Simulation summary

| Crystal | Space group | System | Method | Result |
|---|---|---|---|---|
| Cs$_4$NiSn$_4$ | #15 | - | r2SCAN | magnetic moment 0.0 μB/atom |
| OsIr | #187 | no spin | r2SCAN | formation energy 0.0 eV/atom |